Computed values

* La$_{2}$Au$_{3}$Sb (lanthanum gold antimonide) (space group Pmm2): MACE-MPA-0 (machine-learned potential) volume 25.8 Å³ per atom
* Ag$_{2}$WSe$_{4}$ (silver tungsten selenide) (space group I$\bar{4}$2m): rev-vdW-DF2 (remark: doubtful) electron effective mass 1.19 electron masses
* VGeAs (space group I4mm): optB88-vdW lowest optical phonon at the zone centre (negative if imaginary) 133.8 cm⁻¹
* BaIrRhO6 (space group P312), -0.5% uniaxial strain along [0001]: LDA volume 14.2 Å³ per atom